Simulation summary

When mercury-site aluminum (Al_Hg) in MnHgTe2 (space group R-3m) (1 out of 7) is calculated with PBEsol, the lattice constant a is 3.823 Å, the lattice constant c is 23.85 Å, the mean distance from the doped site to its 6 nearest neighbours is 2.870 Å and the change in volume per atom is 1.889 %.